Computed values

We ran r²SCAN+rVV10 on an Al atom (bonded to 3 C, and to O of the surface) of intact adsorbed AlEt3 on amorphous SiO2 with 4.1 Si-CH3 per nm² (coverage 0.69 per nm²) (remark: one small patch, and a learned potential made the glass; at best metastable, as a reacted form is lower) and found that its minimum bond distance r_min(Al–C) is 1.98 Å, its longest Al-C bond distance is 1.99 Å, its adsorbate–surface Al–O bond length is 2.10 Å and its height h above the top non-H atom of the adsorbate-free slab is 0.6 Å.